{"formula": "LiMg6RhBe8Si16P32", "sg": "P1", "xc": "r2SCAN", "E_f [eV/atom]": -0.40}
{"formula": "Sc5Tl4", "sg": "P63/mcm", "xc": "r2SCAN", "E_f [eV/atom]": -0.37}
{"formula": "Ga1 O3 V1", "sg": "P1̄", "xc": "r2SCAN+U", "E_f [eV/atom]": -2.35}
{"formula": "antiperovskite Cr₃GaN", "xc": "PBEsol", "E_f [eV/atom]": -0.35}